LAK predicts that CdAuP3 (C2/m) has a N(E) within ~0.4 eV of EF of 0.218 states/eV per atom.
LDA (VWN) predicts that NbWS2Se2 (Pmm2) (remark: doubtful) has a N(E) within ~0.4 eV of EF of 0.451 states/eV per atom.
DFT (PBE) predicts that a 2D form of CoCrS2Br2 has a N(E) within ~0.4 eV of EF of 0.347 states/eV per atom, a degree of spin polarisation around EF of 9.47 % and a largest atomic spin magnetic moment of 2.977 Bohr magnetons.
DFT (PBEsol) predicts that neutral interstitial W in wolfram (W) (Im-3m) (32-atom supercell) has a N(E) within ~0.4 eV of EF of 0.555 states/eV per atom.
DFT-LDA predicts that neutral interstitial Si in Co4NiSi10 (C2/m) (45-atom supercell) has a N(E) within ~0.4 eV of EF of 0.234 states/eV per atom.
optB86b-vdW gives a neutral Ti vacancy (next to 2 C and 4 N) in Ti4CN3 (Cmmm) (32-atom cell) a N(E) within ~0.4 eV of EF of 0.313 states/eV per atom.
DFT (r2SCAN) predicts that rutile vanadium(IV) oxide has a N(E) within ~0.4 eV of EF of 0.461 states/eV per atom, a degree of spin polarisation around EF of 99.48 % and a largest atomic spin magnetic moment of 0.888 Bohr magnetons.
DFT (PBEsol) predicts that a neutral C monovacancy in yttrium nickel borocarbide (YNi2B2C) (I4/mmm) (30-atom supercell) has a N(E) within ~0.4 eV of EF of 0.408 states/eV per atom.
DFT (PBEsol) predicts that Mn substituting for Co (4-fold site) in FeCo2O4 (Imma) (25% Mn) has a N(E) within ~0.4 eV of EF of 0.633 states/eV per atom, a degree of spin polarisation around EF of -64.54 %, a total spin magnetic moment of the cell of 10 Bohr magnetons and a largest atomic spin magnetic moment of 3.502 Bohr magnetons.
DFT-LDA gives a neutral Ta antisite on the Mo site in NbMo2TaS8 (P-6m2) (36-atom supercell) (remark: doubtful) a N(E) within ~0.4 eV of EF of 0.429 states/eV per atom.
DFT (PBEsol) gives Bi substituting for Mg (next to 2 P and 2 Se) in Mg4P2Se (P4/mmm) (1 in 16) a N(E) within ~0.4 eV of EF of 0.336 states/eV per atom.
DFT (r2SCAN) gives Sn2Si5 (R3m) a N(E) within ~0.4 eV of EF of 0.043 states/eV per atom.
WC predicts that a Zr dopant on a W site (next to 4 Mo and 4 W) in WMo (Pmmm) (x_Zr = 25%) has a N(E) within ~0.4 eV of EF of 0.522 states/eV per atom.
DFT-LDA gives an Au dopant on a Pd site in Heusler LiPd2Ge (Fm-3m) (on 1 of 16 sublattice sites) a N(E) within ~0.4 eV of EF of 0.449 states/eV per atom.
DFT (PBEsol) gives an As dopant on a Te site (site 1 of 3) in a sheet of Hf2ZrSe3Te3 (x_As = 16.7%) a N(E) within ~0.4 eV of EF of 0.212 states/eV per atom.
PBE+D3(BJ) gives a neutral S antisite on the Te site in V2S3Te (P3m1) (24-atom supercell) a N(E) within ~0.4 eV of EF of 0.557 states/eV per atom, a degree of spin polarisation around EF of -25.04 %, a total spin magnetic moment of the cell of 6.479 Bohr magnetons and a largest atomic spin magnetic moment of 0.798 Bohr magnetons.
DFT (PBE) gives a neutral Co monovacancy in MoRu2Co (P4/mmm) (32-atom supercell) a N(E) within ~0.4 eV of EF of 0.958 states/eV per atom.
DFT (PBE) gives a Bi dopant on a Pb site in SrPbNb2O6 (P4/mmm) (on 1 of 4 sublattice sites) a N(E) within ~0.4 eV of EF of 0.399 states/eV per atom.
r2SCAN+rVV10 gives Hf2Ti2AlN3 (P63/mmc) a N(E) within ~0.4 eV of EF of 0.265 states/eV per atom.
DFT (PBEsol) predicts that a Pt dopant on an Ir site in Ru5Ir (R32) (on 1 of 4 sublattice sites) has a N(E) within ~0.4 eV of EF of 0.830 states/eV per atom.
rev-vdW-DF2 predicts that Hf3Zr2N5 (C2/m) has a N(E) within ~0.4 eV of EF of 0.314 states/eV per atom.
DFT (PBE) gives a Fe dopant on a Pt site in RhPtO4 (Cmmm) (on 1 of 4 sublattice sites) a N(E) within ~0.4 eV of EF of 0.567 states/eV per atom, a degree of spin polarisation around EF of 4.11 %, a total spin magnetic moment of the cell of 1.304 Bohr magnetons and a largest atomic spin magnetic moment of 1.339 Bohr magnetons.
AM05 predicts that a neutral C antisite on the N site in Hf2CN (R-3m) (28-atom supercell) has a N(E) within ~0.4 eV of EF of 0.221 states/eV per atom.
DFT (PBEsol) gives RuCuAl2 (Cmme) a N(E) within ~0.4 eV of EF of 0.452 states/eV per atom.
PW91 predicts that TaNbN2 (Imm2) has a N(E) within ~0.4 eV of EF of 0.093 states/eV per atom.
PBE+rVV10L gives Ta2SiGe (Imm2) a N(E) within ~0.4 eV of EF of 0.422 states/eV per atom.
DFT (r2SCAN) predicts that an As dopant on a Se site in a sheet of HfNbSeSTe2 (on 1 of 6 sublattice sites) has a N(E) within ~0.4 eV of EF of 0.416 states/eV per atom.
PW91 gives NbMoN2 (Pmm2) a N(E) within ~0.4 eV of EF of 0.400 states/eV per atom.
PBE+D3(BJ) gives a neutral S monovacancy (site 2 of 4) in NbW3S8 (P-6m2) (36-atom supercell) (remark: doubtful: the average over energy may be far from the value at the Fermi level itself, and can even change the other way) a N(E) within ~0.4 eV of EF of 0.207 states/eV per atom.
DFT (PBEsol) predicts that a Ti dopant on a W site in tungsten mononitride (WN) (P63mc) (x_Ti = 25%) has a N(E) within ~0.4 eV of EF of 0.521 states/eV per atom.
DFT (r2SCAN) predicts that a Se dopant on a Te site (site 1 of 2) in CsTe2O6 (R-3m) (on 1 of 8 sublattice sites) has a N(E) within ~0.4 eV of EF of 0.007 states/eV per atom.
DFT (r2SCAN) gives a neutral Hf antisite on the Ti site in Hf2Zr2TiN5 (R3m) (40-atom supercell) a N(E) within ~0.4 eV of EF of 0.317 states/eV per atom.